Crystal & Space group & Functional & Volume [Å³ per atom] \\
\hline
Sr$_{5}$As$_{2}$S$_{2}$ & C2/m & r²SCAN & 33.9 \\